Computed values

Pt₅Cd₃ (space group Pmmm, orthorhombic), interstitial B
functional: r2SCAN
binding energy of an extra boron atom to the host lattice: 1.66 eV
volume occupied by a single inserted B atom: 9.2 Å3
net spin moment change of the simulation cell after inserting one boron atom: 0.00 μB

Hf₄Rh₃Pt₉ (space group Pm3̄m, cubic), interstitial B
functional: r2SCAN
binding energy of an extra boron atom to the host lattice: 1.89 eV
volume occupied by a single inserted B atom: 7.8 Å3
net spin moment change of the simulation cell after inserting one boron atom: 0.00 μB

CaMgPt6 (space group Fm-3m), interstitial B
functional: r2SCAN
binding energy of an extra boron atom to the host lattice: 1.53 eV
volume occupied by a single inserted B atom: 10.2 Å3
net spin moment change of the simulation cell after inserting one boron atom: 0.00 μB